First-principles data

With ωB97M-V/SMD//B3LYP-D4, we obtain for the Si–N scission of a water-solvated silicon nitride cluster (Si(OH)F₂-NHSiH₃) by H₃PO₄ in combination with the H₃O⁺ cation (reactants plus 3 explicit H2O, preformed etchant complex conc. 1 M, associative mechanism) (remark: this method missed its lab check; no saddle was found, so a constrained structure stands in for it) an electronic energy of the third transition state relative to the separated reactants (Si-N breaks) of -46.3 kJ/mol.